Computed values

compound, method, nuclear memories per centre, Ramsey time T2* [µs], Hahn-echo time T2 [ms]
"NV⁻ in diamond with cap Ge and back Ge at (−2, +2, +2)% strain, 0.57% ¹³C", VASP (PBE) and PyCCE, 0.166, 4.23, 1.69